Computed values

Task: estimate the r²SCAN+rVV10 result for the (001) face of tungsten chromium boride WCrB in Pnma (10.6 Å film).
Answer: work function 4.59 eV

Task: estimate the DFT (r2SCAN) result for a (001)-oriented intermetallic Pt2Cu surface in Cmcm (5.8 Å film).
Answer: work function 5.42 eV

Q: What does vdW-DF-cx give for the (100) surface of MgPt2Al in I4/mmm (10.2 Å film)?
A: The work function is 4.28 eV.

Task: estimate the DFT (PBEsol) result for the (100) surface of BaPd2Al in Pmmn (4.3 Å film).
Answer: work function 3.23 eV

Task: estimate the DFT (PBEsol) result for a (110)-oriented intermetallic Pd2AuBi surface in Fm-3m (7.0 Å film).
Answer: work function 4.66 eV

Q: What does DFT (r2SCAN) give for the (110) surface of V3Se4 in C2/m (9.6 Å film) (remark: not the ground state)?
A: The work function is 5.04 eV.

Task: estimate the DFT (r2SCAN) result for a (110)-oriented intermetallic Ti4RhAg surface in P4/mmm (8.5 Å film).
Answer: work function 4.04 eV

Q: What does DFT (r2SCAN) give for a (100)-cut slab of intermetallic CaMgPt2Al (about 10 Å thick, with In for the outermost Al)?
A: The work function is 3.80 eV.

Task: estimate the DFT (r2SCAN) result for a (010)-oriented intermetallic Y2Au surface in Pnma (14.7 Å film).
Answer: work function 3.30 eV

Task: estimate the rVV10 result for a freestanding sheet of tin selenide Sn3Se4 in R-3m (1 layer).
Answer: work function 5.38 eV

Task: estimate the DFT (r2SCAN) result for a (10-11)-cut slab of intermetallic Co2PdNi2 (about 9 Å thick (on the ordered crystal's own axes), with Ru for the outermost Pd).
Answer: work function 4.72 eV

Task: estimate the TM result for a freestanding sheet of HfTaS3Se in Pm (1 layer) (remark: doubtful).
Answer: work function 5.14 eV